Computed values

bilayer 1T-SnS2 with antiparallel AbC–CbA stacking order, compressive normal stress of 8 GPa across the layers, letters run bottom to top, capital letters denote anions / HSE06-D3(BJ) on r2SCAN+rVV10 geometries (remark: not checked against measurements; sensitive to the layer spacing, which this method didn't relax) / relative enthalpy H_rel (reference: AbC AcB stacking) 527.29 meV per unit cell
antiparallel bilayer of HfS2 with its upper layer shifted 5/12 of the cell's long diagonal from AbC CbA stacking, under a vertical pressure of 1 GPa, sites lettered from the bottom, anions in capitals, AbC AcB is at 1/3 / r2SCAN+rVV10 (remark: not checked against measurements) / relative enthalpy H_rel (reference: AbC AcB stacking) 9.75 meV per unit cell / spacing of the atomic planes bounding the van der Waals gap 3.000 Å / potential step ΔV (upper minus lower vacuum) 25.8 mV
antiparallel bilayer of PtS2 with its upper layer shifted 1/6 of the cell's long diagonal from AbC CbA stacking, under a vertical pressure of 2 GPa, sites lettered from the bottom, anions in capitals, AbC AcB is at 1/3 / r2SCAN+rVV10 (remark: not checked against measurements) / relative enthalpy H_rel (reference: AbC AcB stacking) 128.67 meV per unit cell / spacing of the atomic planes bounding the van der Waals gap 3.129 Å / potential step ΔV (upper minus lower vacuum) 25.1 mV